Computed values

monoclinic hafnium(IV) oxide, F-on-O substitution complexed with the H interstitial (F_O–Hᵢ), charge state 0, 3-fold coordinated O site, C1 symmetry by RPBE at r2SCAN's lattice -> average distance between the defect H atom and 2 neighboring Hf atoms 2.018 Å, F-H bond distance at the defect site 2.119 Å